Computed values

SevenNet-l3i5 (machine-learned potential) predicts that CeTeF (P4/nmm, no. 129) has an incompressibility of 49 GPa.
PET-OMat-S (machine-learned potential) predicts that Ta2FeSi2 (P4/mbm, no. 127) has an incompressibility of 205 GPa.
SevenNet-l3i5 (machine-learned potential) predicts that Nb2WMoCo8 (P3m1) has an incompressibility of 244 GPa.
DFT-HSE06 gives Sc4SnSe3 (Cmmm, no. 65) (fixed Sc4GeSe3 cell) an incompressibility of 98 GPa.
DFT-PBEsol gives TiB12 (Fm-3m, no. 225) an incompressibility of 232 GPa.
SevenNet-l3i5 (machine-learned potential) predicts that ScCrIr6 (P4/mmm, no. 123) has an incompressibility of 315 GPa.
PET-OMAD-S (machine-learned potential) gives ordered Ga0.5Al0.5Bi (Pmm2, no. 25) an incompressibility of 41 GPa.
PET-OMAD-S (machine-learned potential) predicts that WZnAl2 (I-4m2, no. 119) has an incompressibility of 153 GPa.
rev-vdW-DF2 predicts that AlSbSe (P21/m) has an incompressibility of 19 GPa.
DFT-PBEsol gives ordered AlP0.5As0.5 (Pmn21, no. 31) an incompressibility of 79 GPa.
DFT-HSE06 predicts that Sc4Ag2LiAl (R-3m) has an incompressibility of 71 GPa.
DFT-r2SCAN predicts that MgZrPdIn (F-43m, no. 216) has an incompressibility of 103 GPa.
SevenNet-0+D3(BJ) (machine-learned potential) gives Ag2MgCl2Br2 (Cmmm) an incompressibility of 31 GPa.
SevenNet-0 (machine-learned potential) predicts that AgAuGeO2 (C2/c) (remark: doubtful: it relaxed to a cell whose proportions differ from the given one's by over 8%) has an incompressibility of 38 GPa.
PET-MAD-S 1.6 (machine-learned potential) gives AgCdAlTe3 (Cm) an incompressibility of 43 GPa.
DFT-PBEsol gives Ta5Ni (P4/mmm, no. 123) an incompressibility of 212 GPa.
DFT (LDA) gives NpN (Fm-3m, no. 225) an incompressibility of 224 GPa.
PET-OMAD-S (machine-learned potential) gives Nb5In3 (Cmmm, no. 65) an incompressibility of 141 GPa.
MACE-MPA-0 (machine-learned potential) predicts that ErLuNi2Ga4 (Amm2, no. 38) has an incompressibility of 95 GPa.
DFT-PBEsol predicts that Sc2InTe (P63/mmc, no. 194) has an incompressibility of 65 GPa.
DFT (LDA) gives TaPd (P4/nmm, no. 129) an incompressibility of 249 GPa.
SevenNet-l3i5 (machine-learned potential) predicts that NaLaSi2O6 (P4/mmm, no. 123) has an incompressibility of 172 GPa.
SG4 predicts that MgZrBi (P4/nmm, no. 129) has an incompressibility of 68 GPa.
MACE-MPA-0 (machine-learned potential) predicts that CuPd2In2 (P-3m1) has an incompressibility of 85 GPa.
PET-OMAD-S (machine-learned potential) predicts that Ag2Cu4Ir (Imm2, no. 44) has an incompressibility of 159 GPa.
DFT-r2SCAN predicts that CsCl-type LaIn has an incompressibility of 51 GPa.
AM05 predicts that MgSn2As2 (R-3m, no. 166) has an incompressibility of 52 GPa.
PET-OMat-S (machine-learned potential) predicts that Ni8Sb2P (C2/m, no. 12) has an incompressibility of 157 GPa.
MACE-MPA-0 (machine-learned potential) gives FeCo2Ni (P4/mmm, no. 123) an incompressibility of 174 GPa.
DFT-r2SCAN gives VTa8 (I4/mmm, no. 139) an incompressibility of 201 GPa.
DFT-r2SCAN predicts that BaHfAs2O8 (P-3m1, no. 164) has an incompressibility of 67 GPa.
DFT-r2SCAN predicts that SiC (P3m1, no. 156) has an incompressibility of 216 GPa. Experiment gives SiC (phase not stated) a bulk modulus of 220 GPa (approximate).